DFT results

Calculations on scheelite-type terbium chromate(V) with r2SCAN+U yield a ΔHf of -2.80 eV/atom.
Calculations on EuAl2O(BO3)2 (space group R32) with DFT (r2SCAN) yield a ΔHf of -3.04 eV/atom.
With DFT (r2SCAN), we obtain for Al1 Hf3 Ir2 Ni1 Zn2 (space group Amm2) a ΔHf of -0.74 eV/atom.
Calculations on Ce2 Cl9 Na4 (space group P-3c1) with r2SCAN+U yield a ΔHf of -2.31 eV/atom.